At the B3LYP level, O6Si2Ti in C2 (+1% uniaxial strain along [010]) shows a calculated Eg (direct) of 6.451 eV.
According to GW (G0W0@PBE), wurtzite ZnS in P63mc (started as wurtzite) has a calculated Eg (direct) of 3.221 eV. Experiment gives it a band gap of 3.91 eV (2H, 2 K, gap at Gamma).
According to rSCAN, BaCl2 (barium chloride) in Pnma (-1.5% biaxial strain in the (100) plane) has a calculated Eg (direct) of 5.387 eV.
According to B3PW91, ordered HgS0.5Se0.5 in P3m1 (-2.4% biaxial strain in the (0001) plane) has a calculated Eg (direct) of 0.416 eV.